Calculated properties

Compound, Space group, System, Theory, N(E) within ~0.2 eV of EF [states/eV per atom]
tetragonal Mo4Ta5, I4/mmm, "(110) facet, 13.6 Å thick layer", DFT-HSE06, 0.601